Calculated properties

- Cd2Fe3O8 (C2): r2SCAN+U hole effective mass along the b axis 2.9 m_e, hole band mass in a direction inclined at 7° to [100] 6.7 m_e, hole effective mass at 7° from the normal to the ab plane 12 m_e
- Ce3O4Br (Cmcm): r2SCAN+U net magnetic moment μ 0.4 μB/atom
- FrNH2 (P21/m): r2SCAN electron effective mass m* 0.33 m_e
- RbTbS2 (R-3m): r2SCAN+rVV10 (remark: 4f levels left out) energy above the convex hull 0.0 meV/atom, calculated density 4.72 g/cm³
- TmPdSn (P-62m): r2SCAN unscreened plasma energy of the conduction electrons 3.31 eV, lowest principal unscreened plasma frequency 2.73 eV, lowest plasmon excitation energy 14.31 eV, LSPR quality factor −ε′/ε″ (λ = 633 nm) 0.15, percentage of solar radiation absorbed by an opaque slab 46 %, visible light transmittance of a 10 nm film 29 %
- Eu3Pd4As4 (Pmmm): r2SCAN maximum sphere-projected spin moment 6.76 μB
- DyFe2B2 (I4/mmm): r2SCAN local magnetic moment on Dy excluding 4f moments -0.07 μB, local magnetic moment on Fe excluding 4f moments 1.71 μB, local magnetic moment on B excluding 4f moments -0.14 μB
- Cs2MnI2Cl2 (C2/m): HSE06 size of the largest magnetic moment inside any manganese atomic sphere 4.37 μB